RbCrS2 [R3m] (+2% biaxial strain in the (10-10) plane, other dimensions held) was studied in HSE (remark: without LO-TO splitting), where its ω_max(Γ) equals 337 1/cm.
Within r²SCAN, K2NaN9 [C2/m] is found to have a ΔE_f of -0.15 eV per atom.
HfZr2PbO8 [I-42m] was studied in r²SCAN, where its static ε_r equals 72.7.
Ba2NH [P-3m1] was studied in HSE, where its theoretical E_g equals 2.41 eV.
Within HSE, CaScZn4 [F-43m] (on the lattice of CaYZn4) is found to have a near-Fermi-level density of states (DOS, window half-width ≈ 0.2 eV) of 0.371 states/eV per atom.
Within PET-OMat-S (machine-learned potential), Zr3Ir6Fe2Co [C2/m] is found to have a polycrystalline transverse sound velocity of 2.688 km/s and an elastic Debye temperature θ_D of 362.1 K.
Within PET-OMat-S (machine-learned potential), Cu2TiSe3 [C2/m] (remark: without LO-TO splitting) is found to have an ω_max(Γ) of 306 1/cm.
Within optB88-vdW, AgIn2Sb [Cm] (remark: doubtful) is found to have an average Fermi velocity of 8.195 10⁵ m/s.